First-principles data

At the LDA level, the (001) surface plane of B19′ NiTi (18.6 Å thick film) shows a density of states within about 0.2 eV of the Fermi level of 0.868 states/eV per atom.

At the PET-MAD-S 1.6 (machine-learned potential) level, a neutral Ir vacancy in IrSn₄ in C2/m (Ir-rich limit, 30-atom supercell) shows a formation energy of 1.89 eV.

At the PET-OMat-S (machine-learned potential) level, a neutral Pd vacancy (site 3 of 4) in Nb₂Pd₉V in P4/mmm (24-atom supercell, elemental reference states) shows a formation energy of 2.17 eV.

According to PBEsol, the (101̄0) surface plane of AlCTaZr in P6₃mc (8.2 Å thick film) has a work function of 4.03 eV.

At the PBEsol level, AgFe₅Ge₂ in R3m (closely spaced dopants) (remark: doubtful) shows an interaction energy of the pair (negative for attraction) of -0.250 eV.

According to r²SCAN+D4, a Sb substitutional on Te (site 3 of 4) in Cd₆SSeTe₄ in P3m1 (sublattice concentration 1/12) (remark: doubtful: the moment doesn't fit the electron count, so bands are partly filled on this k-mesh) has a net spin moment of the cell of 0.556 μB and a largest spin moment on one atom of 0.130 μB.

At the r2SCAN level, Al₅Ge₄InRh₂Y₆ in Amm2 shows a density of states within about 0.4 eV of the Fermi level of 0.292 states/eV per atom and an energy of mixing from Y3RhAl3Ge2 and Y3RhIn3Ge2 in the P-62m structure of 1.617 meV/atom.

At the LDA level, a neutral Te vacancy (next to 3 Hf) in a sheet of Hf₂NbTe₆ (27-atom supercell, elemental reference states) (remark: doubtful: it includes the strain energy of another functional's geometry) shows a formation energy of 2.23 eV.